DFT results

optB88-vdW run on B2 FeRh in Pm-3m, (110) surface, 8.5 Å film (remark: doubtful: it includes the strain energy of another functional's geometry) finished: surface formation energy = 2.21 J/m2
PBEsol run on trigonal InAuCuSb (11-20) surface in P3m1, 6.5 Å thick layer (remark: doubtful: it includes the strain energy of another functional's geometry) finished: surface formation energy = 0.99 J/m2
PBEsol run on hexagonal Cs2TiPCl (11-20) surface in P-6m2, 4.3 Å thick layer finished: surface formation energy = 0.32 J/m2
PBEsol run on orthorhombic TiRuO4 (010) surface in Cmmm, 6.6 Å thick layer finished: surface formation energy = 0.66 J/m2